| crystal | case | method | remark | stable charge with the Fermi level at the VBM of Ge [e] | stable charge with the Fermi level at the CBM of Ge [e] |
|---|---|---|---|---|---|
| a Ge dangling bond (backed by three Ge) near the interface of GeO2 on Ge(111) | 1.0 Å into the Ge from interface 1 | TASK | one site in one model; shallow levels aren't counted | 0.00 | -1 |